Calculations on Ir2CuO6 in P321 with r²SCAN yield a crystal density of 9.95 g cm⁻³, an E_compound − E_competing phases of 66 meV/atom, a cohesive energy per atom of 4.68 eV atom⁻¹ and a D(E_F) of 0.59 per eV per atom.
Calculations on Zn3BO7P in Pna21 with r²SCAN yield a crystal density of 4.58 g cm⁻³, an E_compound − E_competing phases of 14 meV/atom and a cohesive energy per atom of 4.93 eV atom⁻¹. As measured, Zn3BO7P (β, hexagonal, P-6) has a density of 4.301 g/cm³ (calculated from X-ray cell).
Calculations on PrFeGe2O7 in P21/c with r2SCAN+U yield a crystal density of 5.37 g cm⁻³ and an E_compound − E_competing phases of -3 meV/atom.
Calculations on ordered Hf0.5Ti2.5N2 in C2/m with r2SCAN+rVV10 yield a crystal density of 6.72 g cm⁻³, an E_compound − E_competing phases of 77 meV/atom, a cohesive energy per atom of 6.71 eV atom⁻¹ and a D(E_F) of 0.51 per eV per atom.
With r2SCAN+rVV10, we obtain for RuDySr2O6 in C2/m a crystal density of 6.53 g cm⁻³ and an E_compound − E_competing phases of -30 meV/atom.
With r²SCAN, we obtain for ZnTiZrN in Cmcm a crystal density of 6.50 g cm⁻³, an E_compound − E_competing phases of -18 meV/atom, a cohesive energy per atom of 5.36 eV atom⁻¹ and a D(E_F) of 0.51 per eV per atom.
With r²SCAN, we obtain for Lu8Y7GaO32 in Cm a crystal density of 7.33 g cm⁻³, an E_compound − E_competing phases of 51 meV/atom and a cohesive energy per atom of 6.36 eV atom⁻¹.
Calculations on D022 Pd3Ta in I4/mmm with LDA yield a crystal density of 14.24 g cm⁻³, an E_compound − E_competing phases of -67 meV/atom and a D(E_F) of 0.34 per eV per atom.
Calculations on Sr3Zn2Sb4 in C2/m with r2SCAN+rVV10 yield a crystal density of 5.49 g cm⁻³, an E_compound − E_competing phases of 10 meV/atom, a cohesive energy per atom of 3.13 eV atom⁻¹ and a D(E_F) of 0.10 per eV per atom.
With r2SCAN+rVV10, we obtain for ZnLuRbSe3 in Cmcm a crystal density of 5.74 g cm⁻³, an E_compound − E_competing phases of -10 meV/atom and a cohesive energy per atom of 4.13 eV atom⁻¹.
Calculations on Ga2ZnTi in P4/mmm with r2SCAN+rVV10 yield a crystal density of 7.14 g cm⁻³, an E_compound − E_competing phases of -8 meV/atom, a cohesive energy per atom of 3.60 eV atom⁻¹ and a D(E_F) of 0.26 per eV per atom.
With r²SCAN, we obtain for Ga4Rb2O7 in P-31m a crystal density of 5.82 g cm⁻³, an E_compound − E_competing phases of 30 meV/atom and a cohesive energy per atom of 4.54 eV atom⁻¹.